First-principles data

Formula; Space group; System; Functional; Remark; Result
H_i point defect near the interface of a-HfO2 on a-InGa3Zn2O8; -; 0.9 Å into the amorphous InGa3Zn2O8 from interface 1, bonded to 1 O at charge +1, bonded to 1 O at charge -1, Fermi level at the VBM of amorphous InGa3Zn2O8, against H2 molecules; r2SCAN; "one site in one model; includes a wider rearrangement of the stack; the H stays a proton, with its electrons on the stack's own atoms; not checked against measurements"; "formation energy of the defect with charge q = 0 1.45 eV; formation energy of the defect with charge q = -1 3.35 eV"
amorphous SiO2 with 4.1 OH groups/nm²; -; "N atom (in C5H9N2, which has no bond to the surface; bonded to 3 C; one of 2 alike) of reacted 1,3-dimethylimidazol-2-ylidene (turned into C5H9N2 (with H from the slab, with no bond to the surface)), coverage 0.69 per nm²"; r2SCAN+rVV10; "one small patch, and a learned potential made the glass; the surface is metastable, as it has a lower form; other products may be lower"; "smallest bond length d(N–C) 1.33 Å; maximum bond distance r_max(N–C) 1.46 Å; height h above the top non-H atom of the adsorbate-free slab -0.7 Å"
gas-phase reaction [Ga(SH)3]2 → 2 Ga(SH)3; -; -; a collision-limit estimate on CCSD(T)//PBE0-D3(BJ); not checked against measurements; "log10 of an upper bound on the high-pressure rate constant in s⁻¹ at 200 °C 8.7; log10 of an upper bound on the high-pressure rate constant in s⁻¹ at 300 °C 10.4; log10 of an upper bound on the high-pressure rate constant in s⁻¹ at 400 °C 11.7"
isolated neutral Cl–Pb atom pair; -; lowest electronic state found, relative to the separate atoms; scalar-relativistic r2SCAN; not checked against measurements; "interaction potential at an internuclear distance of 0.7 Å 677.9 eV; interaction potential at an internuclear distance of 0.8 Å 411.7 eV; interaction potential at an internuclear distance of 0.9 Å 257.9 eV"
bare W(110) slab; -; "reaction Hf(NMe2)4 → C8H23HfN4* + H* (by C-H scission; Hf(NMe2)4 = tetrakis(dimethylamido)hafnium) at a full inhibitor layer of 1,3-dimethylimidazol-2-ylidene (bound by IMe → C5H7N2* + ½ H2; 3.4 per nm²), 1.48 nm² cell"; r2SCAN+rVV10; -; "Bader partial charge on the reacting W atom in the transition-state structure 0.21 e; Bader partial charge on the reacting C atom in the transition-state structure 0.17 e; Bader partial charge on the reacting H atom in the transition-state structure -0.26 e"
aqueous reaction Si(NH2)2F-NHSiH3 + HF + CH3COOH (Si–N cleavage, silicon nitride cluster model); -; 3 further explicit waters, etchant at 1 mol/L, its parts already together, associative path; ωB97M-V/SMD//B3LYP-D4; "this method missed its lab check; probably overstates the barrier, as another protonated group would leave first; ωB97M-V's Si-N barriers are far below those from measured etch rates"; "ΔG‡ at 25 °C (maximum rise in G from the reactants or any prior on- or off-path minimum) 50.5 kJ/mol; log10 of the reaction rate per bond in 1/s from the Eyring equation at 25 °C with the preassociated etchant complex at 1 M 4.0"
TlBi2; P6/mmm; r2SCAN structure; r2SCAN + Boltzmann transport with a constant mean free path; "this method missed its lab check; without dispersion, so weakly bound layers or chains may lie too far apart; the lattice has imaginary phonons at 295 K in one or more functionals; a component's sign depends on the scattering that is assumed"; "weak-field ordinary Hall coefficient at 295 K with the magnetic field along the a axis -0.894 ×10⁻¹⁰ m³/C; low-field ordinary Hall coeff. (295 K, B ∥ c, n-type negative) -4.41 ×10⁻¹⁰ m³/C; directionally averaged low-field Hall coefficient R_0 at T = 295 K -2.06 ×10⁻¹⁰ m³/C"
InMe3 adsorbed on fluorinated monoclinic ZrO2(-111), with 18.0 F per nm²; -; coverage 0.75 per nm², reacted: split into InC2H6 (on F) and CH3 (on Zr), 1 In-C bond opened; ωB97M-V//r2SCAN+rVV10; "not checked against measurements; the surface is metastable, as it has a lower form; other products may be lower"; reaction energy for chemisorption from the gas, with reaction at the surface (negative = exothermic) -1.47 eV
amorphous In-Ga-Zn oxide (In:Ga:Zn = 2:1:1); -; "In atom (neighbours O at 2.08, 2.10, 2.12 and 2.14 Å; nearest metal Ga at 2.99 Å; 1.84 Å from the defect) at an O vacancy holding one H (charge 0; as H on metal; the missing O was bonded to 3 In and 1 Zn; nearest metals Ga at 1.7 Å, In at 1.8 Å, In at 2.3 Å, Zn at 2.9 Å and In at 3.6 Å)"; HSE06 on r2SCAN geometries; "a learned potential made the glass; this form is never the stable one in HSE06"; "N_s↑ − N_s↓ in the atom's PAW sphere 0.021 electrons; α minus β p-electron population in the atom's PAW sphere 0.020 electrons; d component of the site-projected spin magnetisation (PAW sphere) 0.011 electrons"
aqueous oxidation of the Si-H bond of SiH(SiH3)2-H (a cluster model of silicon) by H2O2 with H3O⁺; -; 3 further explicit waters, etchant at 1 mol/L, its parts already together, one-step oxidation; r2SCAN-D4/SMD//B3LYP-D4; this method missed its lab check; "maximum Gibbs energy rise from the reactants or any minimum to a later transition state at 25 °C 86.8 kJ/mol; log10 of the reaction rate per bond in 1/s from the Eyring equation at 25 °C with the preassociated etchant complex at 1 M -2.4"
the aqueous cleavage of the Ge-O bond of Ge(OH)3-OGe(OH)3 (a cluster model of GeO2) by acid hydrolysis with H3O⁺; -; 3 further explicit waters, etchant at 1 mol/L, associative path; ωB97M-V/C-PCM//B3LYP-D4; "this method missed its lab check; in ωB97M-V/SMD it lies below a neighboring minimum, so is no barrier from that side; probably too high, as the hydronium must stay beside the bond"; "relative Gibbs energy of TS1 (Ge-O formation, 25 °C, separated reactants taken as zero) 43.8 kJ/mol; ΔG of TS2 vs. separated reactants (H transfer, 25 °C) 46.9 kJ/mol"
Pt(MeCp)Me3 adsorbed on β-Si3N4(0001) with 6.0 OH and 6.0 NH per nm²; -; coverage 0.67 per nm², intact; ωB97M-V//r2SCAN+rVV10; "not checked against measurements; the surface is metastable, as it has a lower form"; E_slab+ads − E_slab − E_ads,free -0.71 eV
NiAs-type CuSn; -; averaged over orientations, single crystal with fully diffuse surfaces; RPBE + a Boltzmann size-effect model; "not checked against measurements; its bulk resistivity comes from a calculation that missed its lab check"; "ρ_film (5 nm, 295 K) 15.7 uOhm cm; ρ_film (10 nm, 295 K) 11.6 uOhm cm; ρ_film (20 nm, 295 K) 9.29 uOhm cm; ρ_film (50 nm, 295 K) 7.91 uOhm cm"
Al3Ti; I4/mmm; antisite disorder, D022 structure, long-range order parameter 0.00, where 1 is ordered and 0 random; LDA on PBEsol geometries; a cell changed shape, which a film might not allow; "N(E_F) 0.65 states/(eV atom); energy per atom relative to the perfect crystal 0.218 eV/atom"
amorphous multicomponent oxide with In, Ga and Zn cations in a mole ratio of 1:2:1; -; "O atom (bonded to 3 Ga; 2.94 Å from the defect) at an O vacancy holding one H (charge -1; as H on metal; the missing O was bonded to 3 Ga; nearest metals Ga at 1.4 Å, Zn at 2.0 Å, Ga at 2.3 Å, Zn at 3.0 Å and Ga at 3.2 Å)"; LAK on r2SCAN geometries; "such values missed their lab check; a learned potential made the glass; metals trap two of the electrons, and in HSE06 such forms are almost never as stable as charge +1"; ¹⁷O NMR quadrupolar coupling parameter C_Q 5.12 MHz
borosilicate glass with four B to 15 Si (modelled as Si30B8O72); -; one H2 molecule, at one cell's lowest site, centred 3.07 Å from the nearest atom of the undisturbed glass, closest contact H to O 2.75 Å; r2SCAN on r2SCAN+rVV10 geometries; "not checked against measurements; the glass is a bond-switching model"; solution energy E_sol (gas-phase reference, negative = bound) -0.04 eV
bare Cu(111) slab; -; "H2 adsorbed on a full inhibitor layer of HCOOH (bound by HCOOH → CHO2* + ½ H2; 6.7 per nm²), 1.48 nm² cell"; r2SCAN+rVV10; -; "change in the cell's dipole moment on adsorption (positive if its positive end points outward) -0.03 e Å; work function change ΔΦ on adsorption 0.04 eV; adsorption-energy ZPE correction 0.07 eV; harmonic adsorption entropy at 250 °C and 1 bar -84 J/(mol K)"
first transition state in the aqueous cleavage of the In-O bond of [In(OH)3-OSi(OH)3]⁻ (a cluster model of a silicate of In) by HF2⁻; -; "3 further explicit waters, etchant at 1 mol/L, a path on which the metal first binds the new group; at this point: In-F forms"; B3LYP-D4/C-PCM; continuum solvation is poor at so high a charge; "length of the In–O bond to the leaving group 2.069 Å; imaginary-mode frequency ν_i (magnitude) 97 cm⁻¹; In-F distance (forming bond) 2.809 Å; angle between the forming bond and the leaving-group bond 84 degrees"
fcc Ir; Fm-3m; -; HSE06; not checked against measurements; "ballistic conductance per unit area across the (001) plane 1.93 ×10¹⁵ S/m²; ballistic conductance per unit area across the (110) plane 1.92 ×10¹⁵ S/m²; ballistic conductance per unit area across the (111) plane 1.79 ×10¹⁵ S/m²; ballistic conductance per area, mean over all planes 1.92 ×10¹⁵ S/m²"
bare TiN(100); -; "reaction WCl5 → WCl4* + Cl* at a full inhibitor layer of aniline (bound by aniline → C6H6N* + ½ H2; 4.5 per nm²), 1.78 nm² cell, gas at 10 Pa"; transition-state theory on r2SCAN+rVV10; "not checked against measurements; from a constrained structure, not a true saddle; its electronic state is in doubt; the adsorbed precursor is ionized, so this holds only at about one per cell; the product can fall back, so it assumes a further step that takes 1 s; the top may be a constrained point on the way into the layer; with estimated vibrations"; "log10 of the site-normalised net rate (s⁻¹) at 250 °C, parallel reactions not considered -10.7; log10 of the site-normalised net rate (s⁻¹) at 400 °C, parallel reactions not considered -11.7; log10 of the site-normalised net rate (s⁻¹) at 550 °C, parallel reactions not considered -12.3"
amorphous HfO2 with 6.7 OH/nm²; -; "reaction [C6H13S]* + HfCl4 → Cl* + [C6H13S]HfCl3 at a full inhibitor layer of hexanethiol (bound by HexSH + OH* → C6H13S* + H2O; 4.2 per nm²), less one molecule per cell,, 1.19 nm² cell"; optB88-vdW//r2SCAN+rVV10; "not checked against measurements; in the adsorbed product the ligand only bridges to the surface; one patch of a glass that a learned potential made"; ΔE_rxn (separated reactants → adsorbed products) -1.25 eV
Gd- and Ta-codoped o-HfO2 (Pca2₁), Gd at 3.12% and Ta at 3.12% of the cation sublattice; -; stress-free, one quasi-random Hf30GdTaO64 cell; r2SCAN; -; "mean static k value at fixed strain 22.1; static dielectric constant for E ∥ a (long axis), clamped cell 19.6; static relative permittivity ε_r along the b axis at constant strain 24.3; static dielectric constant parallel to the polarization axis c at constant strain 22.5"
non-crystalline Ga2O3; -; "O atom (of a hydroxyl; neighbours Ga at 2.00 Å (which has 6 O), Ga at 2.00 Å (5 O), Ga at 2.32 Å (5 O); H at 1.006 Å; 1.01 Å from the defect) at interstitial H (charge +1; as a hydroxyl; nearest metals Ga at 2.4 Å, Ga at 2.5 Å, Ga at 2.6 Å, Ga at 2.6 Å and Ga at 2.7 Å), 1 eV broadening, energy scale calibrated to ZnO's measured peak"; r2SCAN with a full core hole; "not checked against measurements; a learned potential made the glass"; "O K-edge XAS peak cross-section (1st of 2 peaks) 0.86 Mb; absolute height of the 2nd of 2 peaks in the oxygen K-edge absorption spectrum 1.27 Mb"
nitrogen incorporated in place of oxygen in an amorphous In-Zn-O network (In-to-Zn ratio of 1 to 2); -; at an O site originally bonded to Zn at 1.96 Å, In at 2.22 Å, In at 2.23 Å, In at 2.26 Å; DD-PBE0; "a learned potential made the glass; not checked against measurements, and a related check on crystals missed; one site in one model"; "(+/-) level's depth below the conduction band minimum 1.17 eV; (+/-) level relative to the valence band maximum 1.49 eV"